DFT results

pair of neutral Tc and Hg atoms in vacuum, collision: head-on, energy: CM frame, electronic state: lowest found
functional: scalar-relativistic LDA
remark: not checked against measurements
distance of closest approach (at 1000 eV): 0.739 Å
distance of closest approach (at 3000 eV): 0.541 Å

pair of neutral N and Bi atoms in vacuum, collision: head-on, energy: CM frame, electronic state: lowest found
functional: scalar-relativistic Hartree-Fock
remark: not checked against measurements; lacks spin-orbit coupling, which matters here
distance of closest approach (at 1 eV): 1.825 Å
distance of closest approach (at 3 eV): 1.657 Å
distance of closest approach (at 10 eV): 1.443 Å
distance of closest approach (at 30 eV): 1.224 Å
distance of closest approach (at 100 eV): 0.954 Å
distance of closest approach (at 300 eV): 0.714 Å

pair of neutral As and Os atoms in vacuum, collision: head-on, energy: CM frame, electronic state: lowest found
functional: scalar-relativistic ωB97M-V
remark: not checked against measurements
distance of closest approach (at 1000 eV): 0.673 Å
distance of closest approach (at 3000 eV): 0.4986 Å

pair of neutral He and Ag atoms in vacuum, collision: head-on, energy: CM frame, electronic state: lowest found
functional: scalar-relativistic r2SCAN
remark: not checked against measurements
distance of closest approach (at 1000 eV): 0.2755 Å
distance of closest approach (at 3000 eV): 0.1552 Å

pair of neutral Ti and Mn atoms in vacuum, collision: head-on, energy: CM frame, electronic state: lowest found
functional: scalar-relativistic ωB97M-V
remark: not checked against measurements
distance of closest approach (at 1 eV): 1.717 Å
distance of closest approach (at 3 eV): 1.468 Å
distance of closest approach (at 10 eV): 1.266 Å
distance of closest approach (at 30 eV): 1.092 Å
distance of closest approach (at 100 eV): 0.877 Å
distance of closest approach (at 300 eV): 0.689 Å

pair of neutral V and Cr atoms in vacuum, collision: head-on, energy: CM frame, electronic state: lowest found
functional: scalar-relativistic MP2
remark: not checked against measurements; far from CCSD(T), as second order isn't enough
distance of closest approach (at 10 eV): 1.152 Å
distance of closest approach (at 30 eV): 1.047 Å

an isolated pair of neutral Cl and Ge atoms, lowest electronic state found, head-on collision, by centre-of-mass energy
functional: scalar-relativistic ωB97M-V
remark: not checked against measurements
distance of closest approach (at 1000 eV): 0.511 Å
distance of closest approach (at 3000 eV): 0.3383 Å

pair of neutral Cr and Pd atoms in vacuum, collision: head-on, energy: CM frame, electronic state: lowest found
functional: scalar-relativistic r2SCAN
remark: not checked against measurements
distance of closest approach (at 1 eV): 1.766 Å
distance of closest approach (at 3 eV): 1.668 Å
distance of closest approach (at 10 eV): 1.492 Å
distance of closest approach (at 30 eV): 1.276 Å
distance of closest approach (at 100 eV): 1.028 Å
distance of closest approach (at 300 eV): 0.808 Å

pair of neutral Ar and Mo atoms in vacuum, collision: head-on, energy: CM frame, electronic state: lowest found
functional: scalar-relativistic LDA
remark: not checked against measurements
distance of closest approach (at 1 eV): 2.219 Å
distance of closest approach (at 3 eV): 1.912 Å
distance of closest approach (at 10 eV): 1.610 Å
distance of closest approach (at 30 eV): 1.340 Å
distance of closest approach (at 100 eV): 1.043 Å
distance of closest approach (at 300 eV): 0.803 Å

pair of neutral K and Au atoms in vacuum, collision: head-on, energy: CM frame, electronic state: lowest found
functional: scalar-relativistic CCSD(T)
remark: not checked against measurements
distance of closest approach (at 1 eV): 1.988 Å
distance of closest approach (at 3 eV): 1.865 Å
distance of closest approach (at 10 eV): 1.638 Å
distance of closest approach (at 30 eV): 1.386 Å
distance of closest approach (at 100 eV): 1.101 Å
distance of closest approach (at 300 eV): 0.860 Å

pair of neutral Na and Pt atoms in vacuum, collision: head-on, energy: CM frame, electronic state: lowest found
functional: scalar-relativistic LDA
remark: not checked against measurements
distance of closest approach (at 300 eV): 0.761 Å
distance of closest approach (at 1000 eV): 0.538 Å
distance of closest approach (at 3000 eV): 0.3706 Å

an isolated pair of neutral P and Ag atoms, lowest electronic state found, head-on collision, by centre-of-mass energy
functional: scalar-relativistic LDA
remark: not checked against measurements
distance of closest approach (at 1 eV): 1.712 Å
distance of closest approach (at 3 eV): 1.631 Å
distance of closest approach (at 10 eV): 1.463 Å
distance of closest approach (at 30 eV): 1.252 Å
distance of closest approach (at 100 eV): 1.004 Å
distance of closest approach (at 300 eV): 0.785 Å

pair of neutral As and Rh atoms in vacuum, collision: head-on, energy: CM frame, electronic state: lowest found
functional: scalar-relativistic PBE0
remark: not checked against measurements
distance of closest approach (at 1000 eV): 0.629 Å
distance of closest approach (at 3000 eV): 0.4555 Å

an isolated pair of neutral V and Rh atoms, lowest electronic state found, head-on collision, by centre-of-mass energy
functional: scalar-relativistic PBE0
remark: not checked against measurements
distance of closest approach (at 1 eV): 1.559 Å
distance of closest approach (at 3 eV): 1.504 Å
distance of closest approach (at 10 eV): 1.385 Å
distance of closest approach (at 30 eV): 1.224 Å
distance of closest approach (at 100 eV): 1.005 Å
distance of closest approach (at 300 eV): 0.799 Å

pair of neutral Pd and Pt atoms in vacuum, collision: head-on, energy: CM frame, electronic state: lowest found
functional: scalar-relativistic CCSD(T)
remark: not checked against measurements; lacks spin-orbit coupling, which matters here
distance of closest approach (at 1 eV): 1.928 Å
distance of closest approach (at 3 eV): 1.844 Å
distance of closest approach (at 10 eV): 1.678 Å
distance of closest approach (at 30 eV): 1.472 Å
distance of closest approach (at 100 eV): 1.213 Å

pair of neutral Rh and La atoms in vacuum, collision: head-on, energy: CM frame, electronic state: lowest found
functional: scalar-relativistic r2SCAN
remark: not checked against measurements; r2SCAN's free La atom has a configuration that isn't the lowest in CCSD(T)
distance of closest approach (at 1 eV): 1.684 Å
distance of closest approach (at 3 eV): 1.647 Å
distance of closest approach (at 10 eV): 1.550 Å
distance of closest approach (at 30 eV): 1.399 Å
distance of closest approach (at 100 eV): 1.182 Å